Calculated properties

Within HSE06@PBE, the (110) surface of tetragonal barium peroxide (I4/mmm) (film thickness 8.0 Å) is found to have an ionization potential (IP) of 4.46 eV.
The (100) surface of GeSi3 (Pmn21) (7.8 Å film, hydrogen-capped) was studied in r2SCAN, where its ionization potential (IP) equals 4.98 eV.
Within HSE03, the (112̄0) surface of MgSnN₂ (magnesium tin nitride) (P3m1) (film thickness 8.6 Å) is found to have an ionization potential (IP) of 5.63 eV.
A sheet of I-copper tungsten sulfide (4-layer stack) was studied in rev-vdW-DF2, where its ionization potential (IP) equals 5.87 eV.
Within HSE06@PBE, the (112̄0) surface of Al₂CO (aluminum monoxycarbide) (P6̄m2) (film thickness 3.5 Å) is found to have an ionization potential (IP) of 6.13 eV.
The (100) surface of SiGe (Pmma) (H-capped slab of thickness 5.9 Å) was studied in vdW-DF-cx, where its ionization potential (IP) equals 4.79 eV.
Within LDA, the (112̄0) surface of Ga₂InSbAs₂ (P3m1) (film thickness 8.4 Å) is found to have an ionization potential (IP) of 4.95 eV.
A sheet of In₈Te₄Se₃S was studied in PBE+D3(BJ) (remark: doubtful), where its ionization potential (IP) equals 5.03 eV.
Within PBEsol, the (110) surface of CaV₂O₆ (calcium metavanadate) (C2/m) (film thickness 10.4 Å) is found to have an ionization potential (IP) of 7.28 eV.
A sheet of MgCdI4 was studied in PBE, where its ionization potential (IP) equals 6.37 eV.
A sheet of WMoSe4 (Pmmn) (1 layer) was studied in BLYP, where its ionization potential (IP) equals 4.95 eV.
Within PBEsol, the (100) surface of LiNaAsPN₄ (I4̄) (film thickness 9.9 Å) is found to have an ionization potential (IP) of 4.52 eV.